Calculated properties

* SiO2/4H-SiC stack with (0001) and (000-1) interfaces, Si atom (bonded to 3 O at 1.58 to 1.59 Å and 1 F at 1.69 Å; bonded to the added F; 2.6 Å into the amorphous SiO2 from the interface at the Si face (0001) of 4H-SiC) at an O vacancy with added F (charge +1; 0.9 Å into the amorphous SiO2 from the interface at the Si face (0001) of 4H-SiC) in a stack: PBEsol ΔSCF on HSE06 geometries (remark: atoms' shifts narrowly missed their lab check; one small model of the interface; the frozen core made Si's shifts 12% too large in test molecules) core-level Si 2p binding-energy shift (relative to the same atom without the defect) 1.69 eV, initial-state part of the Si 2p shift (relative to the same atom without the defect) 1.64 eV, final-state (screening) part of the Si 2p shift (relative to the same atom without the defect) 0.05 eV
* SiO2 on Si(110), Si atom (bonded to 1 O at 1.72 Å, 1 H at 1.73 Å and 3 Si at 2.32 to 2.36 Å; bonded to the added H; 1.2 Å into the Si from the interface) at interstitial H (charge -1; 2.6 Å into the Si from the interface) in a stack: PBEsol ΔSCF on HSE06 geometries (remark: atoms' shifts narrowly missed their lab check; one small model of the interface; the frozen core made Si's shifts 12% too large in test molecules) core-level Si 2p binding-energy shift (relative to the same atom without the defect) -0.95 eV, initial-state part of the Si 2p shift (relative to the same atom without the defect) -0.86 eV, final-state (screening) part of the Si 2p shift (relative to the same atom without the defect) -0.09 eV